1. bare m-HfO2(-111) surface, one impact of a neutral 15 eV Ar atom, incident along the normal, aimed at a point 0.1 Å from the highest Hf atom, on a line that passes 1.69 Å from O at the top and 0.10 Å from Hf 0.9 Å below the top, slab at 0 K, depths below the host's highest atom, negative above it: r2SCAN molecular dynamics (remark: one trajectory, not a mean) projectile depth after 1.3 fs -3.54 Å, projectile depth after 8.9 fs -2.89 Å, projectile depth after 16.6 fs -2.24 Å, projectile depth after 24.3 fs -1.59 Å, projectile depth after 32.7 fs -0.96 Å, projectile depth after 38.4 fs -0.75 Å
2. clean Si(100) surface with the p(2×2) buckled-dimer reconstruction, one impact of a neutral 5 eV H atom, normally incident, aimed 1.79 Å from a top-layer Si atom and 0.84 Å from one 1.4 Å deep, substrate temperature 0 K, depths relative to the highest substrate atom, negative above it: r2SCAN molecular dynamics (remark: the slab is thin for this impact; one trajectory, not a mean) projectile depth after 0.3 fs -2.51 Å, projectile depth after 2.3 fs -1.88 Å, projectile depth after 4.2 fs -1.25 Å, projectile depth after 6.1 fs -0.62 Å, projectile depth after 7.9 fs -0.01 Å, projectile depth after 9.8 fs 0.59 Å
3. bare W(100), one impact of a neutral 15 eV He atom, incident along the normal, on a line that passes 1.81 Å from W at the top and 1.89 Å from W at the top, slab at 0 K, depths below the host's highest atom, negative above it: r2SCAN molecular dynamics (remark: one trajectory, not a mean) projectile depth after 16.3 fs 0.85 Å, projectile depth after 19.9 fs 1.40 Å, projectile depth after 46.5 fs 5.55 Å, projectile depth after 56.4 fs 5.71 Å, projectile depth after 124.6 fs 5.40 Å, projectile depth after 195.7 fs 5.62 Å
4. pristine Pt(111), one impact of a neutral 14.3 eV Xe atom, 45° off-normal incidence, aimed along a line 1.34 Å from one top-layer Pt atom and 1.03 Å from another, substrate temperature 0 K, depths relative to the highest substrate atom, negative above it: r2SCAN molecular dynamics (remark: one trajectory, not a mean) projectile depth after 1.3 fs -4.37 Å, projectile depth after 16.5 fs -3.87 Å, projectile depth after 30.6 fs -3.41 Å, projectile depth after 44.7 fs -2.95 Å, projectile depth after 59 fs -2.49 Å, projectile depth after 73.6 fs -2.05 Å
5. rearranged form of amorphous SiO2 with F, one impact of a neutral 15 eV Ar atom, incident along the normal, aimed at a point 0.1 Å from the highest Si atom, on a line that passes 0.89 Å from F 0.8 Å above the top and 0.10 Å from Si 0.4 Å below the top, slab at 0 K, depths below the host's highest atom, negative above it: r2SCAN molecular dynamics (remark: one trajectory, not a mean; a learned potential made the glass) projectile depth after 89.9 fs -1.56 Å, projectile depth after 110.9 fs -1.92 Å
6. (0001) face of graphite, one impact of a neutral 5 eV Ar atom, 45° off-normal incidence, aimed along a line 2.00 Å from one top-layer C atom and 1.01 Å from another, substrate temperature 0 K, depths relative to the highest substrate atom, negative above it: r2SCAN molecular dynamics (remark: one trajectory, not a mean) projectile depth after 80.6 fs -2.21 Å, projectile depth after 98.8 fs -2.53 Å, projectile depth after 117 fs -2.88 Å, projectile depth after 135.2 fs -3.24 Å, projectile depth after 153.3 fs -3.60 Å
7. pristine Cu(111), one impact of a neutral 25 eV Ar atom, normal incidence, impact parameters 1.39 and 1.43 Å to two top-layer Cu atoms, slab at 0 K, depth measured from the topmost host atom, positive inward: r2SCAN molecular dynamics (remark: one trajectory, not a mean) projectile depth after 1.2 fs -3.72 Å, projectile depth after 7.1 fs -3.07 Å, projectile depth after 13 fs -2.42 Å, projectile depth after 19.1 fs -1.77 Å, projectile depth after 25.5 fs -1.13 Å, projectile depth after 30.1 fs -0.76 Å
8. a-Si3N4 with F and NH (rearranged structure), one impact of a neutral 50 eV Ar atom, incident along the normal, on a line that passes 1.77 Å from H 0.7 Å above the top and 1.30 Å from N at the top, slab at 0 K, depths below the host's highest atom, negative above it: r2SCAN molecular dynamics (remark: one trajectory, not a mean; a learned potential made the glass) projectile depth after 0.8 fs -3.12 Å, projectile depth after 5 fs -2.47 Å, projectile depth after 9.2 fs -1.82 Å, projectile depth after 13.5 fs -1.17 Å, projectile depth after 18.2 fs -0.53 Å, projectile depth after 23.7 fs 0.08 Å